Simulation summary

Within DFT (r2SCAN), O solute at the Σ7(21-30)[0001] STGB in hcp Ru (solute at its minimum-energy site, area per solute 0.61 nm²) is found to have a nearest Ru neighbor distance of the O solute of 1.97 angstrom, a Bader charge of the oxygen solute of -1.00 e and an atomic volume of the O solute (Voronoi) of 11.0 Å3.